First-principles data

AgCuS (space group Pnma), (010) surface, 7.9 Å film | PBE | ionisation energy: 5.47 eV
Cu2H (space group C2/m), neutral B interstitial, 36-atom cell, H-rich | MACE-MPA-0 (machine-learned potential) | defect formation energy: 2.26 eV